First-principles data

| formula | symmetry | case | functional | computed band gap [eV] | experimental value |
|---|---|---|---|---|---|
| C6HBr2N3O6 | C2, no. 5 | under 1.5 GPa pressure | HSE06+D3 | 3.5 | - |
| Al2GeSe | I-42d | -0.8% biaxial strain in the (001) plane | DD-r2SCANH | 1.9 | - |
| In3Ga4SbAs6 | Cm, no. 8 | (001) biaxial strain, ε = +2% | HSE06 | 0.2 | - |
| SrCa5Te6 | C2/m, no. 12 | - | r2SCAN | 2.0 | - |
| SbAs5S3Se6 | Cm, no. 8 | - | vdW-DF-cx | 0.5 | - |
| Ta2Ag9Ni | P4/mmm, no. 123 | - | HISS | 0.0 | - |
| Ta2Al3 | Cmcm, no. 63 | under 15 GPa pressure | OFR2 | 0.0 | - |
| UCu2P2 | P-3m1, no. 164 | (10-10)-plane biaxial strain: +2.25%, cell clamped out of plane | PBEsol | 0.0 | - |
| Cs3Ag3P2 | R-3m, no. 166 | - | HSE06 | 2.1 | - |
| Ta2MoSi2 | P4/mbm, no. 127 | - | LDA | 0.0 | - |
| Cd2HgSe3 | Imm2, no. 44 | - | M05-2X | 3.1 | - |
| Zn3PbHg2S6 | P1, no. 1 | - | PBEsol0 | 2.3 | - |
| V4Co5Sb5 | I-4, no. 82 | (100) biaxial strain, ε = +2% | PBEsol | 0.6 | - |
| RbCaSbBr6 | P-31m | - | LDA | 0.8 | - |
| BaCaZr2O6 | Amm2, no. 38 | - | r2SCAN | 3.9 | - |
| La3InO | Pm-3m, no. 221 | at the lattice parameters of Gd3InO | r2SCAN | 0.0 | unstrained La3InO (perovskite, Pm-3m): band gap 0 eV (a metal, no gap) |